Computed values

crystal, case, functional, remark, "trap energy ET − EV for the +1/0 transition, with respect to the a-Si3N4 valence band [eV]", E_CBM(a-Si3N4) − ε(+1/0) [eV], "trap energy ET − EV for the +1/0 transition, with respect to the a-SiO2 valence band [eV]", E_CBM(a-SiO2) − ε(+1/0) [eV], "trap energy ET − EV for the 0/-1 transition, with respect to the a-Si3N4 valence band [eV]", E_CBM(a-Si3N4) − ε(0/-1) [eV]
Si dangling bond (backed by three N) near the interface of SiO2 on Si3N4 (model 2), 2.3 angstroms inside the Si3N4 (amorphous) from interface 1, DFT-HSE06, one site in one model; this method missed its lab check, 1.39, 3.06, 4.14, 3.33, 2.69, 1.76